Calculated properties

In$_4$GaAs$_5$ (100) surface (No. 82), slab thickness = 19.0 Å by r2SCAN → surface formation energy 0.89 J/m²
HfMo2O8, sheet by TASK → valence band maximum below the vacuum level 9.37 eV